[HSE06] AlMn₄C₂As [P6̄m2]: calculated bandgap = 0.00 eV
[r2SCAN+D4] Cs₃F₂Cl [P3̄m1]: formation energy from the elements = -2.66 eV per atom
[r2SCAN+D4] LaTeO₄F [C2/m], neutral vacant oxygen site (VO) (site 3 of 3), vs. pure elements, 28 atoms/cell (remark: doubtful: it includes the strain energy of another functional's geometry): formation energy = 1.30 eV
[HSE12] ordered Sn₀.₆Ge₀.₄Se₂ [C2/m], 2D slab, 1-layer slab: calculated Eg^dir = 1.161 eV
[HSE06] CdAg₂SiSe₂Te₂ [Fmm2], (110)-oriented surface, 15.1 Å thick layer: ionisation energy = 5.75 eV
[r2SCAN] ZnCd₅STe₅ [Pmm2], neutral interstitial cadmium (Cdᵢ), 24-atom supercell: largest local spin magnetic moment μ_spin = 0.021 μB
[PBEsol] Pd4Ag3AuZn2 [Amm2]: isotropic aggregate VP = 4.314 km s⁻¹, aggregate shear-wave velocity VS = 2.038 km s⁻¹, Debye temperature (elastic) = 276.5 K
[WC] Ga₆InP₇ [P1], germanium dopant on a gallium site (GeGa) (site 2 of 3), 1 in every 12 substituted: calculated largest energy gap near the Fermi level = 1.038 eV, calculated E_LUMO − E_HOMO = 0.000 eV